First-principles data

With PBEsol + Landauer transport, we obtain for a symmetric Σ7 (321)[$\bar{1}$11] tilt grain boundary in RuAl (CsCl structure) decorated with Cu on Ru sites (solute coverage 1.0 atoms/nm²) (remark: the same calculation in r2SCAN missed its lab check on pure metals' clean boundaries; may not be converged) a ΔRA relative to the clean boundary of -0.13 fΩ m², a specific resistance of 0.940 fΩ m², an average reflection probability R of 56.2 % and a Landauer G/A of 0.5982 ×10¹⁵ S/m².
Calculations on interstitial C at the (101) twin boundary in C54 TiSi2 (2.49 solute atoms per nm², with a the shortest axis and c the longest) with LAK + Landauer transport (remark: the same calculation in r2SCAN missed its lab check on pure metals' clean boundaries; may not be converged) yield a ΔRA relative to the clean boundary of 0.426 fΩ m², a specific resistance of 1.39 fΩ m², an average reflection probability R of 47.4 % and a Landauer G/A of 0.3406 ×10¹⁵ S/m².
Calculations on Ta at the Σ3 (112)[1$\bar{1}$0] CTB in BCC W (replacing W, 8.13 solute atoms per nm²) with PBEsol + Landauer transport (remark: the same calculation in r2SCAN missed its lab check on pure metals' clean boundaries; the solute hardly binds there; the solute's site lies off the boundary plane; may not be converged) yield a ΔRA relative to the clean boundary of 0.228 fΩ m², a specific resistance of 1.19 fΩ m², an average reflection probability R of 52.3 % and a Landauer G/A of 0.4392 ×10¹⁵ S/m².
With LAK + Landauer transport, we obtain for Al at the Σ9 (114)[1$\bar{1}$0] symmetric tilt boundary in face-centred cubic Rh (replacing Rh, 3.26 solute atoms per nm²) (remark: the same calculation in r2SCAN missed its lab check on pure metals' clean boundaries; may not be converged) a ΔRA relative to the clean boundary of 0.045 fΩ m², a specific resistance of 0.444 fΩ m², an average reflection probability R of 51.5 % and a Landauer G/A of 1.159 ×10¹⁵ S/m².
Calculations on Mn at the Σ3 (112)[1-10] symmetric tilt grain boundary in fcc Ir (substituting for Ir, 1.38 solute atoms per nm²) with r2SCAN + Landauer transport (remark: this method missed its lab check on pure metals' clean boundaries; what a magnetic solute adds depends strongly on the functional; may not be converged) yield a ΔRA relative to the clean boundary of 0.072 fΩ m², a specific resistance of 0.646 fΩ m², an average reflection probability R of 56.3 % and a Landauer G/A of 0.8715 ×10¹⁵ S/m².
Calculations on Ni at the Σ5 CSL twist boundary on the (001) plane of fcc Cu (replacing Cu, 3.13 solute atoms per nm²) with LAK + Landauer transport (remark: the same calculation in r2SCAN missed its lab check on pure metals' clean boundaries; the solute hardly binds there; the solute's site lies off the boundary plane; may not be converged) yield a ΔRA relative to the clean boundary of 0.041 fΩ m², a specific resistance of 0.197 fΩ m², an average reflection probability R of 17.9 % and a Landauer G/A of 0.9067 ×10¹⁵ S/m².
Calculations on Ag substituting for Al at the Σ5 (310)[001] symmetric tilt grain boundary in θ-CuAl2 (solute coverage 2.2 atoms/nm²) with LAK + Landauer transport (remark: the same calculation in r2SCAN missed its lab check on pure metals' clean boundaries; may include another fault beside the boundary; may not be converged) yield a ΔRA relative to the clean boundary of 0.124 fΩ m², a specific resistance of 0.648 fΩ m², an average reflection probability R of 37.1 % and a Landauer G/A of 0.5721 ×10¹⁵ S/m².
Calculations on Ta-for-Sc substitution at the Σ3 (112)[1$\bar{1}$0] STGB of L1₂-ordered Al$_3$Sc (solute coverage 1.22 atoms/nm²) with LAK + Landauer transport (remark: the same calculation in r2SCAN missed its lab check on pure metals' clean boundaries; may not be converged) yield a ΔRA relative to the clean boundary of 0.080 fΩ m², a specific resistance of 1.85 fΩ m², an average reflection probability R of 50.9 % and a Landauer G/A of 0.2754 ×10¹⁵ S/m².